Computed values

Calculations on the O<sub>F</sub>–O<sub>F</sub> pair in cubic CaF<sub>2</sub> in Fm-3m (charge +2, Cs but nearly C2v symmetry, local vibrational mode: the only one, mainly a stretch of O-O) with r2SCAN yield a harmonic isotopic frequency shift on replacing ¹⁶O with ¹⁸O at both O sites of the defect of -87.1 cm^-1. Calculations on R3m-phase InGaZnO<sub>4</sub> doped on the Zn site at V/(V + Zn) = 11.1 at.% (1.4×10²¹ V atoms/cm³) (Ga and Zn ordered into separate layers, periodic impurities in the neutral charge state, lattice vectors from r2SCAN before doping, SOC off) with r2SCAN (remark: the same calculation in HSE06 missed its lab check) yield an E<sub>F</sub> relative to the VB edge of 3.235 eV, an increase in the optical absorption threshold energy of 1.494 eV, an electron optical effective mass of 0.475 m0 and an unscreened Drude plasma energy of 1.99 eV. With ωB97M(2) with measured sublimation enthalpies, we obtain for the reaction 1/2 [Cu(iPr-amd)]2(g) + 1/4 O2(g) → Cu(s) + CH3CH(CH3)NC(CH3)NC(CH3)CH3(g) + 1/2 H2O(g) (iPr-amd: N,N'-diisopropylacetamidinate) (remark: the same calculation in ωB97M-V missed its lab check) an enthalpy change of the reaction at 298 K of -0.37 eV. With r2SCAN+rVV10, we obtain for a near-interface oxygen interstitial in a-HfO<sub>2</sub>/ML-MoS<sub>2</sub> (0.1 Å into the monolayer MoS2 from interface 2, bonded to 3 Hf at charge +2, bonded to 3 Hf at charge -2, Fermi level at the VBM of monolayer MoS2, against O2 molecules) (remark: one site in one model; includes a wider rearrangement of the stack; the defect moves or rebonds away from this site; not checked against measurements) a defect formation energy in charge state 0 of -0.84 eV.